{"compound": "interstitial H at the (011) twin boundary in monoclinic HfO2", "system": "charge state q = -1, one solute per 1.13 nm² of boundary", "method": "DFT (r2SCAN)", "remark": "not checked against measurements; no finite-size charge correction; the two grains differ in potential", "E_seg,min (bulk interstitial reference in HfO2, negative = bound) [eV]": -0.80}